{"formula": "Zr2S3Se", "sg": "Pm", "xc": "r2SCAN+rVV10", "hole mass (harmonic mean over directions) [m_e]": 0.756}
{"formula": "Zn3CdSSe2Te", "sg": "#1", "xc": "DFT-PBEsol", "hole mass (harmonic mean over directions) [m_e]": 0.216, "shear modulus (Hill average) [GPa]": 24.24, "Young's modulus (Hill average) [GPa]": 64.07, "highest zone-centre vibration of the computed cell [cm⁻¹]": 291.1, "energy of mixing from Zn4SSe2Te and Cd4SSe2Te in the I-4 structure [meV/atom]": 6.067, "Poisson's ratio (Hill average)": 0.322}
{"formula": "Sr4BiTe2Br", "sg": "#139", "xc": "DFT-r2SCAN", "hole mass (harmonic mean over directions) [m_e]": 0.457}
{"formula": "MgAg2GeO4", "sg": "#82", "xc": "DFT-PBEsol", "remark": "doubtful: the gap is so narrow that the bands may be inverted", "hole mass (harmonic mean over directions) [m_e]": 2.544}
{"formula": "Mg2ZnSe2Te", "sg": "#119", "xc": "DFT-PBEsol", "hole mass (harmonic mean over directions) [m_e]": 0.664, "shear modulus (Hill average) [GPa]": 15.60, "Young's modulus (Hill average) [GPa]": 42.19, "elastic constant C11 [GPa]": 75.83, "elastic constant C12 [GPa]": 25.71}
{"formula": "KTlInTaSe4", "sg": "#23", "xc": "DFT-r2SCAN", "remark": "doubtful", "hole mass (harmonic mean over directions) [m_e]": 0.936}
{"formula": "NbOBr2I", "sg": "#12", "xc": "rVV10", "hole mass (harmonic mean over directions) [m_e]": 1.466}
{"formula": "CsRbLiSb", "sg": "P21/m", "xc": "SCAN+rVV10", "remark": "doubtful", "hole mass (harmonic mean over directions) [m_e]": 2.033}
{"formula": "KAgCdS2", "sg": "#13", "xc": "DFT (LDA)", "hole mass (harmonic mean over directions) [m_e]": 0.877}
{"formula": "NaBaSF", "sg": "#129", "xc": "r2SCAN+D3(BJ)-ATM", "hole mass (harmonic mean over directions) [m_e]": 1.272}
{"formula": "SrMgCdAs2O8", "sg": "#146", "xc": "r2SCAN+D3(BJ)", "remark": "doubtful", "hole mass (harmonic mean over directions) [m_e]": 3.919}
{"formula": "Na2SiTeO6", "sg": "#146", "xc": "r2SCAN+rVV10", "remark": "doubtful", "hole mass (harmonic mean over directions) [m_e]": 5.494}